Calculated properties

Al$_2$O$_3$-covered 4H-SiC(0001), interstitial H (charge -1; 2.8 Å into the amorphous Al2O3 from the interface at the Si face (0001) of 4H-SiC; nearest its centre are H at 0.0 Å, Al at 1.8 Å and Al at 1.8 Å) in a stack | PBEsol on HSE06 geometries (remark: atoms' shifts narrowly missed their lab check; one small model of the interface; includes a wider rearrangement of the stack; atoms move off their sites) | initial-state contribution to the defect-induced Al 2p binding-energy shift of an atom 3.5 Å from the defect's center: 0.25 eV | defect-induced O 1s BE shift without final-state effects (one atom 3.6 Å from the defect center, lower signed value of the 2 site types there): -0.68 eV | initial-state O 1s core-level shift (CLS) in binding energy due to the defect for a single atom at 3.6 Å from its centre (higher in value of 2 inequivalent sites there): -0.50 eV
amorphous Al$_2$O$_3$ on cubic bixbyite In$_2$O$_3$(001), O vacancy with added Cl (charge +1; 2.1 Å into the amorphous Al2O3 from the interface; nearest its centre are Cl at 0.0 Å, Al at 2.2 Å and Al at 2.4 Å) in a stack | PBEsol on HSE06 geometries (remark: atoms' shifts narrowly missed their lab check; one small model of the interface; includes a wider rearrangement of the stack) | initial-state contribution to the defect-induced Al 2p binding-energy shift of an atom 2.2 Å from the defect's center: 0.41 eV | initial-state contribution to the defect-induced Al 2p binding-energy shift of an atom 2.4 Å from the defect's center: 0.58 eV | initial-state contribution to the defect-induced O 1s binding-energy shift of an atom 2.6 Å from the defect's center: 0.31 eV | defect-induced ΔE$_B$(O 1s) (initial state, averaged over 2 atoms 2.9 Å from the defect center, lower of 2 distinct values there): 0.26 eV | mean defect-induced chemical shift of the oxygen 1s binding energy (initial state, 2 atoms, higher-valued of 2 environments at 2.9 Å from the defect centre): 0.38 eV | initial-state contribution to the defect-induced Al 2p binding-energy shift of an atom 2.9 Å from the defect's center: 0.43 eV
a-Al$_2$O$_3$ on a-InGa$_3$Zn$_2$O$_8$, Sn on Ga's site with added H (charge 0; 1.1 Å into the amorphous InGa3Zn2O8 from the interface; nearest its centre are O at 1.1 Å, H at 1.9 Å and Sn at 1.9 Å) in a stack | PBEsol on HSE06 geometries (remark: atoms' shifts narrowly missed their lab check; one small model of the interface) | initial-state contribution to the defect-induced Al 2p binding-energy shift of an atom 3.5 Å from the defect's center: -0.09 eV | initial-state contribution to the defect-induced Zn 2p binding-energy shift of an atom 3.6 Å from the defect's center: -0.05 eV | initial-state contribution to the defect-induced O 1s binding-energy shift of an atom 3.8 Å from the defect's center: -0.08 eV | initial-state contribution to the defect-induced O 1s binding-energy shift of an atom 4.0 Å from the defect's center: 0.18 eV
a-Al$_2$O$_3$ on a-In$_3$GaZn$_2$O$_8$, O vacancy (charge +2; 1.2 Å into the amorphous Al2O3 from the interface; nearest its centre are Al at 2.2 Å, O at 2.2 Å and O at 2.6 Å) in a stack | PBEsol on HSE06 geometries (remark: atoms' shifts narrowly missed their lab check; one small model of the interface; includes a wider rearrangement of the stack) | initial-state contribution to the defect-induced Al 2p binding-energy shift of an atom 2.8 Å from the defect's center: 0.32 eV | initial-state contribution to the defect-induced O 1s binding-energy shift of an atom 2.9 Å from the defect's center: 0.66 eV | defect-induced O 1s BE shift without final-state effects (one atom 3.0 Å from the defect center, lower signed value of the 2 site types there): -0.12 eV | initial-state O 1s core-level shift (CLS) in binding energy due to the defect for a single atom at 3.0 Å from its centre (higher in value of 2 inequivalent sites there): 0.24 eV | initial-state contribution to the defect-induced O 1s binding-energy shift of an atom 3.1 Å from the defect's center: 0.07 eV | initial-state contribution to the defect-induced O 1s binding-energy shift of an atom 3.2 Å from the defect's center: 0.23 eV
a-Al$_2$O$_3$ on a-InGaZnO$_4$, O vacancy with 2 N in place of 2 O beside it (charge +2; 0.6 Å into the amorphous Al2O3 from the interface; nearest its centre are N at 0.5 Å, N at 1.1 Å and Al at 1.8 Å) in a stack | PBEsol on HSE06 geometries (remark: atoms' shifts narrowly missed their lab check; one small model of the interface; includes a wider rearrangement of the stack; an unsure alignment; atoms move off their sites) | initial-state contribution to the defect-induced Al 2p binding-energy shift of an atom 1.8 Å from the defect's center: 0.06 eV | initial-state contribution to the defect-induced Al 2p binding-energy shift of an atom 2.0 Å from the defect's center: 0.01 eV | initial-state contribution to the defect-induced In 3d binding-energy shift of an atom 2.5 Å from the defect's center: 0.05 eV | defect-induced O 1s BE shift without final-state effects (one atom 2.6 Å from the defect center, lower signed value of the 2 site types there): 0.08 eV | initial-state O 1s core-level shift (CLS) in binding energy due to the defect for a single atom at 2.6 Å from its centre (higher in value of 2 inequivalent sites there): 0.50 eV | initial-state contribution to the defect-induced Zn 2p binding-energy shift of an atom 2.6 Å from the defect's center: -0.07 eV
a-Al$_2$O$_3$ on a-InGaZn$_4$O$_7$, O vacancy with added N (charge -1; 5.3 Å into the amorphous Al2O3 from the interface; nearest its centre are N at 0.0 Å, Al at 1.8 Å and Al at 1.8 Å) in a stack | PBEsol on HSE06 geometries (remark: atoms' shifts narrowly missed their lab check; one small model of the interface) | defect-induced Al 2p BE shift without final-state effects (one atom 1.8 Å from the defect center, lower signed value of the 2 site types there): -1.10 eV | initial-state Al 2p core-level shift (CLS) in binding energy due to the defect for a single atom at 1.8 Å from its centre (higher in value of 2 inequivalent sites there): -0.88 eV | initial-state contribution to the defect-induced Al 2p binding-energy shift of an atom 1.9 Å from the defect's center: -0.88 eV | initial-state contribution to the defect-induced Al 2p binding-energy shift of an atom 2.1 Å from the defect's center: -0.40 eV | initial-state contribution to the defect-induced O 1s binding-energy shift of an atom 2.5 Å from the defect's center: -1.05 eV | initial-state contribution to the defect-induced O 1s binding-energy shift of an atom 2.6 Å from the defect's center: -0.80 eV